sigma-Nb2Al: theory against experiment

### Resistivity at 300 K
| source | value | notes |
|---|---|---|
| phonons alone in r2SCAN, at 300 K | 123 μΩ cm | calculated |
| lab | 137.9 μΩ cm | - |
| lab | 300 μΩ cm | sigma |
| lab | 135 μΩ cm | 293 K |